Crystal, Space group, Case, Method, Remark, Result
GeSSe, P3m1, -, LDA, -, shear modulus (Hill average) 20.76 GPa; Young's modulus (Hill average) 53.43 GPa; elastic constant C11 128.6 GPa; elastic constant C12 53.19 GPa; elastic constant C13 20.36 GPa; elastic constant C33 32.20 GPa
Ge2STe, P4/mmm, -, PBE, -, volume 23.8 Å³/atom
Al2AsSb, R3m, +2% uniaxial strain along [11-20], PBE, -, mean transverse strain -0.482 %
NiSi2, Fm-3m, -1% uniaxial strain along [001], r2SCAN, -, "density of states within about 0.2 eV of the Fermi level 0.271 states/eV per atom; mean Fermi velocity 6.638 10⁵ m/s; energy relative to the unstrained cell 0.340 meV/atom; uniaxial stress, positive in tension -0.896 GPa"
copper gallium iodide CuGaI4, P2/m, -, PET-OMAD-S+D3(BJ) (machine-learned potential), -, formation energy -0.59 eV/atom
Al8C3Si3, Cm, +1% biaxial strain in the (001) plane, PBEsol, -, volume 15.0 Å³/atom
ruthenium nickel silicide RuNi2Si6, P-3m1, -, PBE, -, density 5.080 g/cm³; mean distance to the nearest neighbour 2.375 Å; lattice constant a 3.895 Å; lattice constant c 9.628 Å; mean distance from the Ru site to its 8 nearest neighbours 2.430 Å
Ga2TeSe, P-3m1, +0.75% uniaxial strain along [1-100], MACE-MPA-0+D3(BJ) (machine-learned potential), -, "energy relative to the unstrained cell 0.297 meV/atom; uniaxial stress, positive in tension 0.466 GPa"
2H-SiGe, -, -, r2SCAN, -, volume 21.4 Å³/atom
TlInBi2 intermetallic, P4/mmm, -, rSCAN, "doubtful: the k-mesh, or the interpolation on it, may be too coarse", density of states within about 0.2 eV of the Fermi level 0.467 states/eV per atom; mean Fermi velocity 6.857 10⁵ m/s
indium gallium aluminum oxide In2GaAlO6, P-6m2, -, PBEsol+D3(BJ), -, theoretical band gap 1.47 eV
HfOTe, P3m1, -, PBEsol, doubtful: it includes the strain energy of another functional's geometry, formation energy -1.91 eV/atom
fluorite TiO2, Fm-3m, -, r2SCAN, -, energy relative to the Pnma structure 216.7 meV/atom
Ti4S7Te, Pm, -, r2SCAN, -, density of states within about 0.4 eV of the Fermi level 0.337 states/eV per atom
stannite Cu2CoSiS4, -, -, r2SCAN, -, largest spin moment on one atom 2.348 μB
NbRu2Ti intermetallic, Fm-3m, -, rSCAN, -, volume 15.1 Å³/atom
MgTe, P63mc, at 1.5 GPa, PBE, -, hole mass (harmonic mean over directions) 0.463 m_e
Sb2S3, R-3m, -, LDA, -, shear modulus (Hill average) 32.77 GPa; Young's modulus (Hill average) 80.74 GPa; elastic constant C11 112.3 GPa; elastic constant C12 31.24 GPa; elastic constant C13 30.81 GPa; elastic constant C33 60.52 GPa
ZrSi6C7, R3m, -, MACE-MPA-0 (machine-learned potential), -, volume 11.3 Å³/atom
rubidium vanadium chromium oxide RbVCrO6, Imma, -, r2SCAN, doubtful, hole mass (harmonic mean over directions) 0.897 m_e
hafnium zirconium selenide HfZrSe4, I41/a, -, PBEsol, -, theoretical band gap 0.51 eV
AuBSe2, P3m1, -1.5% biaxial strain in the (0001) plane, rSCAN, -, density of states within about 0.2 eV of the Fermi level 0.237 states/eV per atom
RuNi intermetallic, P4/mmm, +3% shear strain between [001] and [100], PET-OMAD-S (machine-learned potential), without LO-TO splitting, highest zone-center phonon frequency 260 cm-1
indium copper oxide In3Cu5O4, C2/m, -, PBE+D4, -, formation energy -0.38 eV/atom